Simulation summary

[r2SCAN-D4/SMD//B3LYP-D4 with 12 explicit outer waters] [In(C3H4N2)(H2O)5]³⁺ + C3H4N2 ⇌ [In(C3H4N2)2(H2O)4]³⁺ + H2O in water, ligand, in any protonation state: pyrazole (remark: the same calculation in ωB97M-V/SMD missed its lab check; the method's mean absolute error on like measurements is 1.9 log units): log stability constant (log₁₀ K) at 25 °C = 1.9
[ωB97M-V//ωB97X-D3(BJ)] gas-phase oxidative addition Rh(C2H4)Cp + H2O → RhH(C2H4)Cp(OH) (remark: this method missed its lab check on activation energies): activation enthalpy ΔH‡ at 298 K for the singlet pathway from isolated reactants = 35.4 kJ/mol
[r2SCAN] 1.85 at.% In-substituted Si (Fd-3m, impurity density 9.2×10²⁰ cm⁻³), neutral dopants on a regular lattice, r2SCAN cell of the dopant-free crystal, SOC off (remark: the same calculation in HSE06 missed its lab check): optical effective mass m*_opt (undoped host, rigid bands, same hole concentration) = 0.372 m0, unscreened ħω_p (undoped host, rigid bands, same hole concentration) = 1.85 eV
[PBEsol ΔSCF on r2SCAN+rVV10 geometries] clean β-Si3N4(0001) slab, surface N atom (bonded to 2 Si, and to Hf of the adsorbate; 0.4 Å below the adsorbate-free surface's top heavy atom; one of 3 alike) beside the adsorbed product of the step HfCl3* → HfCl2* + Cl* (earlier: HfCl4 dissociates at its bond to Cl), surface concentration Γ = 0.67 nm⁻² (remark: its lab check passed, but had no case like this; the surface is metastable, as it has a lower form; the product may have lower forms): nitrogen 1s ionisation energy referred to the adsorbate-free surface's vacuum level after calibration against a single measured line = 402.06 eV, N 1s relative binding energy (substrate line set to zero) = -0.75 eV
[r2SCAN+rVV10//rev-vdW-DF2] adsorbed Pt(CH2CHCH2) on the Si-terminated (011) facet of PtSi (axes chosen so that b < a < c) (remark: the same calculation in rev-vdW-DF2 missed its lab check): ΔEf (vs. Pt(s), CH4(g), H2(g)) = 1.94 eV
[r2SCAN] wurtzite GaN:Si with 12.5% cation-site substitution and 4.17% of cation sites vacant for charge compensation, zero stress, single Ga40Si6N48 SQS, lowest-energy unconstrained switching path found, 48 f.u. reversed (remark: not checked against measurements): activation barrier for ferroelectric switching = 96.8 meV per formula unit
[DD-r2SCAN] diamond (C), N at a substitutional site, global-minimum configuration found for each charge state: defect relaxation volume for q = 0 = 1.5 Å³, formation energy sensitivity to equibiaxial tensile strain in the (001) plane for the defect with charge 0, ∂E_form/∂ε = -81 meV/%, strain derivative of the defect formation energy for uniaxial stress along [110] (tensile strain positive), charge state 0, minimum over defect orientations = -122 meV/%, maximum ∂E_form/∂ε over orientations, uniaxial tension along [110] with lateral relaxation, charge state 0 = 42 meV/%
[rev-vdW-DF2] Ti in place of one Rh atom 3.3 Å below the Si-terminated MnP-type RhSi(011) surface, axes b < a < c: perpendicular height of titanium measured from the outermost atoms of the clean surface = -3.13 Å, distance of Ti from the ideal lattice position = 0.22 Å, shortest d(Ti–Si) = 2.55 Å, shortest d(Ti–Rh) = 2.67 Å, net charge on titanium (Bader partitioning) = 1.28 e, maximal displacement magnitude among host atoms = 0.25 Å
[PBEsol on rescaled r2SCAN geometries] IrAl (space group Pm-3m), free-standing 1.53 nm diameter [110] nanowire, 58 atoms per repeat, as Al29Ir29 (remark: not checked against measurements): excess energy with respect to bulk at 0 K = 0.613 eV/atom, surface excess energy based on nominal area at 0 K = 2.81 J/m2
[ωB97M-V//r2SCAN+rVV10] otherwise clean AlAs(110) surface, reaction PH3(g) + CH3* → PH2* + CH4(g) (exchange with a surface group; the molecule's H atom bonds to the surface group's C atom, and the rest of the molecule stays on the surface) at a surface Al atom, with an H-terminated As neighbour, 1.36 nm² supercell (remark: not checked against measurements): activation barrier relative to the adsorbed state = 1.31 eV, ETS relative to separated reactants = 0.23 eV, barrier for the back reaction of the adsorbed products = 1.10 eV
[rev-vdW-DF2 with HSE06 band edges] B20 RuSi, substitutional P impurity at the Si site, Δμi = 0 for all elements, relative to the elemental phases (remark: an unsure finite-size correction; not checked against measurements): defect formation energy E^f for a mid-gap Fermi level = 0.40 eV, equilibrium charge state for a mid-gap Fermi level = 1 e
[r2SCAN] P at the Σ9 (221)[1-10] symmetric tilt grain boundary in fcc Cu, 1.3 solute atoms/nm² (remark: this method missed its lab check): most negative segregation energy among the sites, from the most stable site in bulk Cu (negative = attractive) = -0.61 eV
[PBEsol (partly with r2SCAN force constants) + T-matrix and Boltzmann transport] B1 MgO, substitutional Sr impurity at the Mg site, charge state 0, 1×10²⁰ defects per cm³ (remark: the same calculation in r2SCAN missed its lab check): mean phonon relaxation rate due to defect scattering at 2 THz = 0.94 ns⁻¹, mean phonon relaxation rate due to defect scattering at 3 THz = 6.3 ns⁻¹, mean phonon relaxation rate due to defect scattering at 4 THz = 53 ns⁻¹, mean phonon relaxation rate due to defect scattering at 6 THz = 130 ns⁻¹, mean phonon relaxation rate due to defect scattering at 8 THz = 93 ns⁻¹, mean phonon relaxation rate due to defect scattering at 12 THz = 190 ns⁻¹
[DD-RSH-CAM] zinc-blende AsIn, interstitial Ag: closest silver–arsenic distance, charge state +1 = 2.70 Å
[HSE06] hexagonal GaN, interstitial Ir, spin state with total moment 0 μB for defect charge +3 and 1 μB for defect charge +2, metastable form of the defect at charge +2 (remark: one charge is never the lowest (negative U); such values missed their lab check): E_rel (q = +3, from the q = +2 geometry) = 1.12 eV, mean number of phonons emitted (Huang–Rhys factor) on relaxing in charge state +3 from the charge +2 geometry = 32, effective phonon energy at charge +3, +3/+2 configuration coordinate = 32 meV, E_rel (q = +2, from the q = +3 geometry) = 1.00 eV, mean number of phonons emitted (Huang–Rhys factor) on relaxing in charge state +2 from the charge +3 geometry = 32, effective phonon energy at charge +2, +3/+2 configuration coordinate = 28 meV
[HSE06 on r2SCAN geometries (VASP)] Ge (space group Fd-3m), Bi on Ge's site at the extrinsic stacking fault on (111), charge 0, with its carrier, as in a heavily doped crystal (remark: not checked against measurements; the cell has little or no gap): segregation energy at the site closest to the fault plane (negative = bound) = -0.026 eV, E_seg at the most stable site near the fault, negative for binding = -0.068 eV
[LAK on r2SCAN geometries] amorphous In2O3, O atom (bonded to 4 In; 2.91 Å from the defect) at an O vacancy (charge +2; the missing O was bonded to 4 In; nearest metals In at 1.9 Å, In at 2.3 Å, In at 2.6 Å, In at 2.8 Å and In at 3.0 Å) (remark: such values missed their lab check; a learned potential made the glass): ¹⁷O NMR quadrupolar coupling parameter C_Q = 1.17 MHz
[harmonic transition-state theory on optB88-vdW//rev-vdW-DF2] RuO(OH)(ads) → RuO(ads) + OH(ads) on Ru(0001) (remark: the same calculation in rev-vdW-DF2 missed its lab check on barriers): log10(k1/s⁻¹), forward step, T = 200 °C = 5.3, log10(k1/s⁻¹), forward step, T = 300 °C = 6.7, log10(k1/s⁻¹), forward step, T = 400 °C = 7.6, log10(k_rev/s⁻¹) at 300 °C, per site at unit coverages = 8.4
[optB88-vdW//rev-vdW-DF2] dissociation of adsorbed HN(CH3)2 into adsorbed N(CH3)2 and H on the Al/Sc-terminated Al3Sc(111) surface (remark: the same calculation in rev-vdW-DF2 missed its lab check): activation barrier relative to the adsorbed reactant = 1.07 eV, transition-state energy relative to the gas-phase reactant = -0.13 eV
[r2SCAN+rVV10] 4H-SiC(0001), with one H on each top Si atom, etch step (*C)3SiH + HF(g) → (*C)2SiHF + *CH (HF breaking the Si-C back bond), 0.98 nm² cell (remark: on the hexagonally stacked one of this polytype's two terraces): ZPE correction to the activation energy from the adsorbed state = -0.03 eV, ZPE correction to the transition-state energy relative to the separated reactants = -0.02 eV, zero-point energy term in the adsorption energy of the pre-reaction complex = 0.01 eV, zero-point term in the energy of reaction, referenced to the separated reactants = 0.13 eV
[PBEsol] C54 Si2Ti (space group Fddd, #70), vacancy-assisted diffusion of substitutional Ga on Ti sites, path: the lowest for long-range travel along one line (remark: not checked against measurements): lowest principal value of the elastic dipole difference, saddle point minus orientation-averaged ground state (positive = expansive) = 3.2 eV, ΔP2 (ΔP1 ≤ ΔP2 ≤ ΔP3), principal values of the saddle-point elastic dipole minus the orientation-averaged ground-state dipole, positive = expansive = 12.1 eV, maximum eigenvalue of the elastic dipole difference P_saddle − ⟨Pgs⟩, with ⟨ ⟩ the average over orientations (positive = expansive) = 15.2 eV
[r2SCAN+rVV10] anatase TiO2 with 1 Be_Ti + 1 Be_i per 16 f.u., lowest in energy of the arrangements tried, cell shape and volume relaxed, space group P1 (remark: not checked against measurements): average Ti bond length = 1.935 Å, minimum bond length around Ti = 1.720 Å, Ti-site ECoN = 5.7, largest deviation of Ti from its ideal lattice site = 0.45 Å, average Be bond length = 1.651 Å, minimum bond length around Be = 1.625 Å
[ωB97M-V//r2SCAN+rVV10] amorphous AlF3, reaction Al* + 3 F* + Sn(acac)2(g) → Al vacancy + AlF2(acac)(g) + SnF(acac)(g) at a top Al atom (originally bonded to 5 F), 1.39 nm² cell (remark: r2SCAN+rVV10 missed its lab check on which materials etch; one site of one small amorphous model): energy change of the overall reaction per etched atom = 2.84 eV
[B3LYP-D4/C-PCM] first intermediate in the aqueous cleavage of the B-N bond of B(OH)2-NHB(NH2)2 (a cluster model of boron nitride) by H3PO4, 3 further explicit waters, etchant at 1 mol/L, associative path; at this point: adduct: r(B–N_leaving) = 1.519 Å